Calculated properties

(101) face of alpha-cristobalite SiO2 carrying 4.9 hydroxyls per square nanometre as single silanols, C atom (in C3H9NSi; bonded to 3 H and N; one of 2 alike) of the adsorbed product of the step O-SiMe2(NMe2)* + H → O-SiMe(NMe2)* + CH4 (earlier: SiMe2(NMe2)2 binds at O-H and loses NMe2 as HNMe2), areal coverage of 0.61 per square nanometer; PBEsol ΔSCF on r²SCAN+rVV10 geometries (remark: not checked against measurements; the product may have lower forms); change in C 1s binding energy from that of C bonded to one N and 3 H in bis(dimethylamino)dimethylsilane vapour: 0.16 eV
clean Ge(111)-(2×2) with adatoms, reaction B(CH3)3(g) → B(CH3)2* + CH3* (dissociative adsorption; B(CH3)2 goes to the Ge rest atom and CH3 to the Ge adatom) at an adatom and the nearest rest atom (bare Ge and bare Ge), 1.66 nm² supercell; transition-state theory on HSE06-D3(BJ)//r²SCAN+rVV10 (remark: r2SCAN+rVV10 missed its lab check on barriers); log10 of the rate coefficient in s⁻¹ for crossing the barrier out of the adsorbed state at 300 °C: 4.6; log10 of the rate coefficient in s⁻¹ for crossing the barrier out of the adsorbed state at 400 °C: 5.8; log10 of the rate coefficient in s⁻¹ for crossing the barrier out of the adsorbed state at 500 °C: 6.8
amorphous Ga-Zn-O with Ga:Zn = 1:5, Zn atom (with a share of the trapped electrons; neighbours O at 1.99, 2.15 and 2.16 Å; nearest metal Zn at 2.76 Å; 1.79 Å from the defect) at an O vacancy (charge 0; the missing O was bonded to 4 Zn; nearest metals Zn at 1.5 Å, Zn at 1.8 Å, Zn at 1.9 Å, Zn at 2.5 Å and Zn at 3.3 Å); r²SCAN ΔSCF (remark: not checked against measurements; a learned potential made the glass); Zn 2p XPS binding energy shift vs. the mean over Zn atoms in the defect-free film: 0.49 eV
amorphous In-Zn oxide (In:Zn = 1:3), O atom (neighbours Zn at 1.90 Å (which has 4 O), Zn at 1.91 Å (4 O), Zn at 1.96 Å (4 O), In at 2.17 Å (6 O)), defect-free, quenched sample 5, 1 eV broadening, energy scale calibrated to ZnO's measured peak; LAK with a full core hole on r²SCAN geometries (remark: such values missed their lab check; a learned potential made the glass); O K-edge absorption onset at a cross section of 0.25 Mb: 532.62 eV; O K-edge XAS centroid (528–548 eV): 538.89 eV; photon energy of the 1st of 2 absorption maxima at the oxygen K edge: 534.7 eV; position of the 2nd of 2 oxygen K-edge absorption peaks: 538.0 eV
amorphous In-Ga-Zn oxide (In:Ga:Zn = 2:1:2), O atom (bonded to 2 In and 2 Zn; to 2 In and 1 Zn without the defect; 3.27 Å from the defect) at interstitial H (charge -1; as a hydroxyl; nearest metals Zn at 2.6 Å, Zn at 2.7 Å, In at 2.7 Å, Ga at 3.0 Å and Zn at 3.2 Å); r2SCAN (remark: such values missed their lab check; a learned potential made the glass; it may ionize in a larger cell; metals trap two of the electrons, and in HSE06 such forms are almost never as stable as charge +1; includes a lasting rearrangement of the glass); nuclear quadrupole coupling constant C_Q of ¹⁷O: 2.49 MHz; EFG asymmetry parameter η: 0.08
gaseous TeH(NHMe), name: hydrido(methylamido)tellurium; binary-encounter-Bethe (BEB) theory on G0W0 levels//ωB97X-D3(BJ) (remark: not checked against measurements); total electron-impact ionization cross section Q_ion(70 eV): 11.6 Å²; total electron-impact ionization cross section Q_ion(100 eV): 10.9 Å²; total electron-impact ionization cross section Q_ion(200 eV): 8.22 Å²; total electron-impact ionization cross section Q_ion(500 eV): 4.65 Å²; total electron-impact ionization cross section Q_ion(1000 eV): 2.78 Å²
CH2CHCCH surface species on C54-TiSi2(131) with Si and Ti in the outermost layer (axis lengths a < b < c); RPBE//rev-vdW-DF2 (remark: the same calculation in rev-vdW-DF2 missed its lab check on binding energies); ΔG of adsorption at 200 °C and a pressure of 10 Pa, harmonic adsorbate model: -0.81 eV; ΔG of adsorption at 300 °C and a pressure of 10 Pa, harmonic adsorbate model: -0.50 eV; ΔG of adsorption at 400 °C and a pressure of 10 Pa, harmonic adsorbate model: -0.21 eV
amorphous In-Ga-O with In:Ga = 1:2, O atom (bonded to 3 Ga at 1.84 to 1.98 Å), sample 7, generated by quenching, no defect introduced; r2SCAN (remark: such values missed their lab check; a learned potential made the glass); nuclear quadrupole coupling constant C_Q of ¹⁷O: 5.25 MHz; EFG asymmetry parameter η: 0.64
BeCu (space group Pm-3m), pure shear stress on the (110) plane in the [1-11] direction; r2SCAN; E_strain at shear strain γ = 1.4%: 0.3 meV/atom; E_strain at shear strain γ = 3.5%: 1.8 meV/atom; E_strain at shear strain γ = 7%: 6.8 meV/atom; E_strain at shear strain γ = 10.5%: 13.9 meV/atom; E_strain at shear strain γ = 12.2%: 17.9 meV/atom; E_strain at shear strain γ = 14%: 22.0 meV/atom
a shorted capacitor of tetragonal (P4mm) PbZr0.5Ti0.5O3 (001) between TiN(001) electrodes, 17 cation planes thick, ending in PbO, ordered alloy, rock-salt TiN strained to fit the film, abrupt single-domain model; PBEsol on r²SCAN+rVV10 geometries (remark: the same calculation in r2SCAN+rVV10 missed its lab check; the electrode is strained by up to 5.5%; sensitive to spin; a band edge is near the Fermi level in r2SCAN+rVV10, so carriers may spill into the film; electrons in the film probably pin an interface's barrier; includes any change in the interface's bonding); n-type SBH difference between polarization states (away from minus toward the electrode): -0.43 eV
reaction Zr(CH3)Cp2* → ZrCp2* + CH3* on Al-terminated D023-ZrAl3(110); r²SCAN+rVV10//rev-vdW-DF2 (remark: this method puts whole depositions too far uphill); ΔE of reaction with adsorbates at infinite separation: -0.01 eV
Si, complex formed by the Mn interstitial and a Ga substitutional, charge 0, spin 2, about Cs symmetry, nucleus: Si with 3 Si at 2.35 to 2.39 Å, 1 Ga at 2.47 Å and 1 Mn at 2.70 Å, 2.7 Å from the atom with the most spin, mean of 2 alike; r²SCAN on HSE06 geometries; net spin within the atom's Voronoi cell: 0.044 electrons
the reaction CH3OH* → CH2OH* + H* on Ir(111) precovered with 9.7 O per nm², 1.03 nm² cell; rev-vdW-DF2 (remark: this method missed its lab check on clean surfaces' barriers; the barrier may be too high, as the path starts above the reactants' lowest state; the layer rearranges into a higher form than its reference, and a lower one may exist; the search may have missed a lower arrangement of the layer); transition-state energy referenced to the vapor-phase reactant: 0.67 eV; TS energy shift, covered minus clean surface, gas-referenced: 0.66 eV
penetration of atomic fluorine into the aluminum-terminated (110) surface of Al3Ti, F overlayer of areal density 5.7 nm⁻² (4 atoms per cell), most weakly held atom penetrating from its optimal site on the surface to its optimal site no more than 2.15 Å beneath it, remainder left adsorbed; r²SCAN+rVV10 + harmonic transition-state theory on rescaled rev-vdW-DF2 geometries and vibrations (remark: not checked against measurements; a lower route may have been missed); base-10 logarithm of the rate constant in s⁻¹ at 200 °C: -19.5; base-10 logarithm of the rate constant in s⁻¹ at 300 °C: -13.9; base-10 logarithm of the rate constant in s⁻¹ at 400 °C: -9.9
InAl3P4 (space group P-43m), Sr on In's site, an ordered alloy; r²SCAN with HSE06 band edges + a polaron self-interaction correction (remark: the host's gap may be too narrow; this method missed its lab check); (0/1−) acceptor level above the valence band: 0.80 eV; (0/1−) acceptor level below the conduction band: 1.61 eV
β-Ga2O3 (space group C2/m), Ca on Ga's site next to interstitial H, on the Ga site with 6 O neighbours at a mean 2.00 Å, net spin 1 μB at charge +1 and 0 μB at charge 0; DD-r²SCAN; ΔQ in the one-dimensional configuration coordinate diagram (+1/0): 2.93 amu^½ Å; maximum atomic displacement between charge states +1 and 0: 0.24 angstrom